Calculated properties

amorphous-phase InGaZnO4, O atom (bonded to 1 In and 2 Ga; 2.76 Å from the defect) at interstitial H (charge +1; as a hydroxyl; nearest metals Ga at 2.4 Å, Ga at 2.5 Å, In at 2.5 Å, In at 2.6 Å and Zn at 3.3 Å) by HSE06 on r²SCAN geometries (remark: such values missed their lab check; a learned potential made the glass) → ¹⁷O C_Q 4.19 MHz